Computed values

ZrNbTc (P4/nmm, No. 129)
functional: PBEsol
resistivity ρ at 300 K: 18.8 uOhm cm

ScNi2Ge (Fm-3m)
functional: PBEsol
resistivity ρ at 300 K: 77.6 uOhm cm

Zr$_{4}$Ga$_{2}$S (C2/m, No. 12)
functional: r2SCAN
resistivity ρ at 300 K: 46.0 uOhm cm

α-ThSi2-type LaGe$_{2}$ (I4$_{1}$/amd, No. 141)
functional: PBEsol
resistivity ρ at 300 K: 36.2 uOhm cm
expt.: LaGe2 (phase not stated): resistivity 87 μΩ cm (298 K)